We ran DFT (PBE) on CsAgO (I4/mmm, No. 139) (I4/m symmetry prior to optimization) and found that its calculated band gap is 1.5 eV.
We ran DFT (r2SCAN) on disodium molybdate (Na$_2$MoO$_4$) (Fd-3m, No. 227) (uniaxial [001] strain of +1%, laterally clamped) (remark: doubtful) and found that its mean electron effective mass is 4.87 m_e.
We ran DFT (PBE) on FePtSi (Fdd2) and found that its net magnetic moment is 0.7 μB/atom.
We ran PBE+D2 on CoAg2 (P-3m1) (remark: not the ground state) and found that its net magnetic moment is 0.6 μB/atom.
We ran MACE-MPA-0 (machine-learned potential) on Ti$_4$InAlC$_2$ (P-6m2, No. 187) and found that its volume is 15 Å³/atom.
We ran DFT (PBEsol) on CsLuC$_2$O$_6$ (C2/c, No. 15) (under an applied pressure of 5 GPa) and found that its mean electron effective mass is 1.35 m_e.
When Cu$_2$GaInO$_4$ (P-3m1, No. 164) is calculated with DFT (PBEsol), the formation energy is -1.2 eV/atom.
When KCrSSe (R3m, No. 160) is calculated with DFT (PBE), the formation energy is -0.9 eV/atom.
We ran DFT (PBEsol) on AgNiCuAl (P4mm, No. 99) and found that its volume is 13 Å³/atom.
We ran HSE06@PBE on ordered Ge$_{0.1875}$Si$_{0.8125}$ (Cm, No. 8) ((001) plane strained biaxially by +0.8%) and found that its calculated band gap is 1.0 eV.
We ran DFT (r2SCAN) on titanium(IV) oxide (TiO$_2$) (P3$_2$21, No. 154) (uniaxially strained by +0.8% along [1-100]) (remark: doubtful) and found that its hole mass (harmonic mean over directions) is 1.741 m_e. When unstrained TiO2 (anatase, I41/amd) is measured, the hole mass is 0.8 m_e.
When CsO$_3$Br (R3m, No. 160) is calculated with PET-OMAD-S (machine-learned potential) (remark: without LO-TO splitting), the highest zone-center phonon frequency is 773 cm-1.